Calculated properties

the gas-phase dissociative ionization e⁻ + MoCl2(OH) → MoCl2⁺ + OH + 2 e⁻ was studied in PBE0-D3(BJ)//ωB97X-D3(BJ) (remark: not checked against measurements), where its thermodynamic threshold energy at 0 K equals 12.82 eV.

the gas-phase dissociative electron attachment e⁻ + Mo(OMe)4 → Mo(OMe)3 + OCH3⁻ was studied in r2SCAN-D4//ωB97X-D3(BJ) (remark: not checked against measurements; a ground state's spin is unsure), where its thermodynamic threshold energy at 0 K equals 1.73 eV.

the electron-impact fragmentation of SeCl(NCO) gas into the cation Se(NCO)⁺ and the atomic anion Cl⁻ was studied in B2GP-PLYP-D3(BJ)//ωB97X-D3(BJ) (remark: not checked against measurements), where its thermodynamic threshold energy at 0 K equals 7.90 eV.

the electron-impact fragmentation of MoCl$_{2}$Br$_{3}$ gas into the cation MoClBr$_{3}$⁺ and the atomic anion Cl⁻ was studied in ωB97M-V//ωB97X-D3(BJ) (remark: not checked against measurements), where its thermodynamic threshold energy at 0 K equals 6.78 eV.

the gas-phase dissociative ionization e⁻ + triaz → CH3CHNNNCH(CH3)2 + CH3⁺ + 2 e⁻ (parent molecule: the neutral radical of the 1,3-diisopropyltriazenido ligand) was studied in B2GP-PLYP-D3(BJ)//ωB97X-D3(BJ) (remark: not checked against measurements), where its thermodynamic threshold energy at 0 K equals 10.75 eV.

the gas-phase dissociative ionization e⁻ + Cu(acac)(PH3) → Cu(PH3) + acac⁺ (rearranged) + 2 e⁻ (acac: acetylacetonato) was studied in r2SCAN-D4//ωB97X-D3(BJ) (remark: not checked against measurements), where its thermodynamic threshold energy at 0 K equals 12.80 eV.

Within B2GP-PLYP-D3(BJ)//ωB97X-D3(BJ), the gas-phase ion-pair formation e⁻ + ZnMe(SiMe3) → ZnMe⁻ + SiMe3⁺ + e⁻ (remark: not checked against measurements) is found to have a thermodynamic threshold energy at 0 K of 8.26 eV.

the gas-phase dissociative electron attachment e⁻ + MgCl(OSiMe3) → MgCl + OSiMe3⁻ was studied in ωB97M-V//ωB97X-D3(BJ) (remark: not checked against measurements), where its thermodynamic threshold energy at 0 K equals 2.06 eV.